First-principles data

Q: What does HSE06-D3(BJ)//r²SCAN+rVV10 give for the reaction Hf* + 4 F* + 2 H2(g) → Hf vacancy + HfH2F2(g) + 2 HF(g) at a top Hf atom (originally bonded to 6 F) on amorphous HfF4 (1.39 nm² cell) (remark: r2SCAN+rVV10 missed its lab check on which materials etch; one site of one small amorphous model)?
A: The overall reaction energy per atom removed is 6.83 eV.

Task: estimate the ωB97M-V//r²SCAN+rVV10 result for the etch reaction ZnF2(s) + CH4(g) → ZnF(CH3)(g) + HF(g) of solid ZnF₂ (space group P42/mnm) (remark: only r2SCAN+rVV10 has a lab check's verdict).
Answer: overall reaction energy per atom removed 3.31 eV

Q: What does rev-vdW-DF2//r²SCAN+rVV10 give for the reaction Hf* + 4 Cl* + 4 Hhfac(g) → Hf vacancy + Hf(hfac)4(g) + 4 HCl(g) at a top Hf atom (originally bonded to 4 O and 3 Cl) on chlorinated monoclinic HfO2(-111), with 9.2 Cl per nm² (1.31 nm² cell) (remark: r2SCAN+rVV10 missed its lab check on which materials etch; includes the strain of a crowded layer; may include a rearrangement of the surface)?
A: The overall reaction energy per atom removed is -0.35 eV.

Q: What does r²SCAN+rVV10 give for the etch reaction ZnO(s) + 2 HCl(g) + CH3CN(g) → ZnCl2(CH3CN)(g) + H2O(g) of solid ZnO (space group P63mc)?
A: The overall reaction energy per atom removed is -0.56 eV.